Computed values

| Crystal | Symmetry | System | Functional | Remark | Result |
|---|---|---|---|---|---|
| tetragonal NbAg5 | P4/mmm | - | HSE | - | mean density of states in a window of roughly ±0.2 eV centred on EF 0.455 states/eV per atom; elastic stiffness c11 179.7 GPa; elastic stiffness c12 62.11 GPa; elastic stiffness c13 84.65 GPa; elastic stiffness c33 133.4 GPa; elastic stiffness c44 42.95 GPa |
| WC-type tungsten mononitride | - | +5.4% shear strain between [1-100] and [11-20] | r²SCAN+rVV10 | - | calculated E_gap 0.00 eV |
| Na2InPS4 | I-42m | - | SG4 | without LO-TO splitting | maximum zone-center phonon frequency (no LO-TO splitting) 524 cm^-1 |
| monoclinic Tl2In3Cl2Br3 | Cm | - | r²SCAN+rVV10 | - | effective mass of electrons 0.29 m_0 |
| Pd3CuZn2 | P4/mmm | - | LDA | - | mean density of states in a window of roughly ±0.2 eV centred on EF 0.271 states/eV per atom |
| monoclinic CaCuBiTe3 | P21/m | - | optB88-vdW | doubtful | effective mass of electrons 0.31 m_0 |
| BaIrRhC2 | I-4m2 | - | PET-OMat-S (machine-learned potential) | without LO-TO splitting | maximum zone-center phonon frequency (no LO-TO splitting) 748 cm^-1 |
| hexagonal Y3ZnAl3Si2 | P-62m | - | r²SCAN | - | mean density of states in a window of roughly ±0.2 eV centred on EF 0.357 states/eV per atom |
| monoclinic ordered Hf0.5Zr0.5TaSi | Cm | - | optB88-vdW | - | mean density of states in a window of roughly ±0.2 eV centred on EF 0.540 states/eV per atom |
| orthorhombic Cu4AgIn | Cmmm | - | GGA-PBEsol | - | mean density of states in a window of roughly ±0.2 eV centred on EF 0.315 states/eV per atom |
| rhombohedral HfZr2C2 | R-3m | on the lattice of HfTi2C2 | optB88-vdW | - | calculated E_gap 0.00 eV |
| monoclinic Hf2SnPtSe8 | P2/m | +1.2% uniaxial strain along [100] | rVV10 | - | lowest optical-branch frequency at the BZ center (negative for an imaginary mode) -55.58 cm^-1 |
| trigonal ordered Mg0.5Cd0.5S0.5Te0.5 | P3m1 | +1% uniaxial strain along [0001], other dimensions held | PET-OMat-S+D3(BJ) (machine-learned potential) | - | lowest optical-branch frequency at the BZ center (negative for an imaginary mode) 35.17 cm^-1 |
| tetragonal KBe4Sb3 | P4/mmm | - | r²SCAN | - | ΔHf 0.00 eV per atom |
| trigonal Mg3Cd3Se5Te | P3m1 | -0.8% uniaxial strain along [0001] | LDA | - | cell volume per atom 27.6 Å3/atom |
| tetragonal Ti6Al2C | P4/mmm | - | PET-MAD-S 1.6 (machine-learned potential) | - | elastic stiffness c44 82.78 GPa; Poisson's ratio (Voigt–Reuss–Hill average) 0.267; polycrystalline longitudinal sound velocity 7.210 km s⁻¹; isotropic aggregate VS 4.063 km s⁻¹; Debye temperature (elastic) 540.0 K |